Y2Ag2S2TeSe (P1)
functional: LDA
remark: doubtful: it includes the strain energy of another functional's geometry
energy of mixing from YAgSSe and YAgSTe in the P21 structure: 5.350 meV/atom